DFT results

[r2SCAN+rVV10] slab model of the orthorhombic Pca21 Hf0.5Zr0.5O2 (001) surface (free-standing, 6 cation layers), polar axis c, Hf and Zr in alternate planes, 1×2 cell, with 2 × (OH⁻ added on the positive face and H⁺ added on the negative face), doped with 1 Ta for Hf and 1 N for O per 53 Å² cell, dopants in the middle layers (remark: not checked against measurements): solution energy (taking up monoclinic TaON and giving off monoclinic HfO2) = 0.505 eV per Ta
[r2SCAN+rVV10] unsupported 6-cation-layer ZrO2 (-111) slab cleaved from the monoclinic P21/c phase, bare, doped with 1 Ta for Zr and 1 N for O per 44 Å² cell, dopants in the outermost cation layer (remark: not checked against measurements): solution energy (taking up monoclinic TaON and giving off monoclinic ZrO2) = 0.126 eV per Ta, change on doping in the vacuum-level step (face near the dopants minus far face) = -0.20 eV